First-principles data

With HSE06 hybrid DFT, we obtain for vanadium (V, which isn't a vacancy) on Bi's site in BiSbTe3 (P2/m) (an ordered alloy) (remark: a further charge may be stable; this method missed its lab check) a highest stable charge of 0.00 e and a lowest stable charge of -1 e.